Calculated properties

PET-OMat-S (machine-learned potential) run on Au3Na2CsSb2 (R-3m, No. 166) finished: lowest ω_opt(Γ) (< 0 if imaginary) = 27.11 cm^-1
r2SCAN meta-GGA run on SnCo2Cr (Fm-3m, No. 225) finished: lowest ω_opt(Γ) (< 0 if imaginary) = 211.9 cm^-1
MACE-MPA-0 (machine-learned potential) run on Sc2BC2 (I4/mmm, No. 139), -0.75% biaxial strain in the (001) plane finished: lowest ω_opt(Γ) (< 0 if imaginary) = 201.6 cm^-1
DFT (PBEsol) run on Al2CS (I-42d, No. 122) finished: lowest ω_opt(Γ) (< 0 if imaginary) = 183.4 cm^-1, ε_∞ (isotropic average) = 6.703, long-wavelength index of refraction (isotropic average) = 2.589
rVV10 run on C18H8B2N4O4 (P-1, No. 2), at 2 GPa finished: lowest ω_opt(Γ) (< 0 if imaginary) = 41.89 cm^-1
PET-MAD-S 1.6 (machine-learned potential) run on CdHgTiSe4 (I-4) finished: lowest ω_opt(Γ) (< 0 if imaginary) = 37.81 cm^-1
DFT (PBEsol) run on marcasite FeS2 finished: lowest ω_opt(Γ) (< 0 if imaginary) = 208.9 cm^-1
rVV10 run on C9H8BrNO (P-1), at 8 GPa finished: lowest ω_opt(Γ) (< 0 if imaginary) = 81.22 cm^-1
EAM (force field) run on AlCu3Ag4 (I4/mmm, No. 139) finished: lowest ω_opt(Γ) (< 0 if imaginary) = 85.51 cm^-1
PET-OMAD-S (machine-learned potential) run on Cd4Pd2Y3 (C2/m, No. 12) finished: lowest ω_opt(Γ) (< 0 if imaginary) = 46.56 cm^-1
DFT (PBEsol) run on Pt2CaGeSi (P4/nmm, No. 129) finished: lowest ω_opt(Γ) (< 0 if imaginary) = 53.24 cm^-1
EAM (force field) run on AlPtCo5W (Amm2, No. 38) finished: lowest ω_opt(Γ) (< 0 if imaginary) = 73.61 cm^-1
HSE06 hybrid DFT run on CoVSi (R-3m, No. 166) finished: lowest ω_opt(Γ) (< 0 if imaginary) = 193.2 cm^-1
rVV10 run on C26H10N4 (P-1, No. 2), at 4 GPa (remark: doubtful: the cell isn't fully relaxed) finished: lowest ω_opt(Γ) (< 0 if imaginary) = 55.44 cm^-1
r2SCAN meta-GGA run on ZrCuLa3S7 (P63, No. 173) finished: lowest ω_opt(Γ) (< 0 if imaginary) = 26.68 cm^-1, ε_∞ (isotropic average) = 6.702, long-wavelength index of refraction (isotropic average) = 2.589, linear birefringence (e-ray index minus o-ray index) = -0.129
SevenNet-l3i5 (machine-learned potential) run on Cu3SO4F (P-43m, No. 215) finished: lowest ω_opt(Γ) (< 0 if imaginary) = 54.66 cm^-1
PET-OMat-S (machine-learned potential) run on NiRuSc2 (Fm-3m, No. 225) finished: lowest ω_opt(Γ) (< 0 if imaginary) = 153.7 cm^-1
PET-OMAD-S+D3(BJ) (machine-learned potential) run on C3H9ISn (P21/m, No. 11) finished: lowest ω_opt(Γ) (< 0 if imaginary) = 30.06 cm^-1
SevenNet-l3i5 (machine-learned potential) run on Cu4Co8Nb3Hf (Pm-3m, No. 221) finished: lowest ω_opt(Γ) (< 0 if imaginary) = 56.77 cm^-1
SevenNet-l3i5 (machine-learned potential) run on ZnPt6Co4Fe (Pmm2, No. 25) finished: lowest ω_opt(Γ) (< 0 if imaginary) = -39.29 cm^-1
SevenNet-0 (machine-learned potential) run on Zr6CuBi2 (P-62m) finished: lowest ω_opt(Γ) (< 0 if imaginary) = 15.35 cm^-1
DFT-LDA run on PtCo4Ti (F-43m, No. 216) finished: lowest ω_opt(Γ) (< 0 if imaginary) = 86.35 cm^-1
MACE-MPA-0 (machine-learned potential) run on CoScNa2O4 (P2/m, No. 10) finished: lowest ω_opt(Γ) (< 0 if imaginary) = 74.21 cm^-1
MACE-MPA-0 (machine-learned potential) run on TiSi (Cmmm, No. 65), +1% uniaxial strain along [001] finished: lowest ω_opt(Γ) (< 0 if imaginary) = 147.9 cm^-1